Compound, Space group, Functional, Result
HfUAcO6, "P-31c, No. 163", HSE, theoretical E_gap 3.86 eV
Tl2Rh2US6, C2/m, HSE, theoretical Eg^dir 1.34 eV
CoFeHf, "Imma, No. 74", r²SCAN, lightness (L*) 81; colour parameter a* 0.00; CIELAB b* 2; chroma in the CIE L*a*b* colour space 2
GaCuGe13Si17, "Pm, No. 6", r²SCAN, nearest-neighbour bond length d(Cu–Si) 2.29 Å; NN Si–Si separation 2.35 Å; nearest-neighbour bond length d(Ge–Si) 2.38 Å; nearest-neighbour bond length d(Cu–Ga) 2.43 Å
Al2Au2Sm, "P4/nmm, No. 129", r²SCAN, lightness (L*) 75; colour parameter a* 6; CIELAB b* 6; chroma in the CIE L*a*b* colour space 8
SrPdPtIn2, P4/nmm, r²SCAN, avg. Bader vol. (Sr) 19.8 Å^3; avg. Bader vol. (Pd) 24.2 Å^3; avg. Bader vol. (Pt) 30.6 Å^3; avg. Bader vol. (In) 21.2 Å^3
Ni8Ge2Si, "C2/m, No. 12", r²SCAN, Si 3p orbital occupancy per atom 3.1; occupied Si 3p band center relative to the Fermi level -4.84 eV
Ba2OSe, "Pmn21, No. 31", r2SCAN+rVV10, energy above hull (E_hull) 104 meV per atom; cohesive energy 5.01 eV/atom; density ρ 5.38 g/cm³